Calculated properties

crystal  space group  case  method  remark  result  measured
NbRu3O8  R-3, #148  uniaxial ε_[1-100] = -3.6%, ε⊥ = 0  PBE  -  density of states within about 0.4 eV of the Fermi level 0.637 states/eV per atom; energy relative to the unstrained cell 19.19 meV/atom; uniaxial stress, positive in tension -16.91 GPa  -
Fe3Pd2  I4/mmm  -  PET-OMat-S (machine-learned potential)  -  elastic constant C44 14.37 GPa  -
SnSb2P2I2  R3m, #160  -  r2SCAN+D3(BJ)  -  density of states within about 0.2 eV of the Fermi level 0.530 states/eV per atom  -
In2V2O3S3  C2  -0.8% biaxial strain in the (001) plane  PBE  -  density of states within about 0.2 eV of the Fermi level 0.408 states/eV per atom; spin polarisation near the Fermi level 85.57 %; largest spin moment on one atom 1.363 μB; energy relative to the unstrained cell 1.109 meV/atom; mean in-plane stress, positive in tension -1.252 GPa  -
Fe3Co2Ni  P-3m1  +0.75% biaxial strain in the (0001) plane  PBEsol  -  lattice constant a 3.986 Å; lattice constant c 4.823 Å; density 8.609 g/cm³; mean distance to the nearest neighbour 2.410 Å; shortest distance from Ni to its first shell of neighbours 2.412 Å; longest distance from Ni to its first shell of neighbours 2.446 Å  -
AuCuIn2O4  C2/m, #12  -  vdW-DF  doubtful: it includes the strain energy of another functional's geometry  energy of formation -1.09 eV/atom  -
TiO2  P3221  -  PET-MAD-S 1.6 (machine-learned potential)  -  bulk modulus 75 GPa  TiO2 (rutile, P42/mnm): bulk modulus 215 GPa
ScAlN2  Cm  -  HSE06  doubtful: it includes the strain energy of another functional's geometry  energy relative to the P3m1 order -26.45 meV/atom  -